Calculated properties

Calculations on thermal ALD of Rh on Rh(100) using Rh(acac)(cod) and N₂H₄ (doses: 10 Pa for 2 s then 100 Pa for 10 s, with 5 s purges, acac: acetylacetonate, cod: 1,5-cyclooctadiene) with a mean-field microkinetic model on r2SCAN+rVV10//rev-vdW-DF2 (worse than guessing on published processes) (remark: this model missed its lab check; the model has no sink for the precursor's carbon, so any that stays limits growth; no growth of Rh; that may be false, as this functional puts deposition too far uphill) yield a net Rh growth per cycle (400 °C) of 0.088 atoms/nm².